Simulation summary

## orthorhombic BaCa<sub>2</sub>TiO<sub>5</sub> (Immm)
r²SCAN results
V/N: 13.8 A^3/atom